First-principles data

ordered Zr0.25Hf0.75N (I4/mmm, tetragonal) | DFT-HSE06 | theoretical electronic band gap: 0.00 eV
AgCu2PS4 (Pmn21) | B3PW91 | theoretical electronic band gap: 2.77 eV
YSc2Cu3O6 (C2/m, monoclinic) | DFT-HSE06 | theoretical electronic band gap: 3.67 eV
anti-CdI2-type Ti2O, +2% uniaxial strain along [1-100] | GFN1-xTB (tight binding) | theoretical electronic band gap: 0.00 eV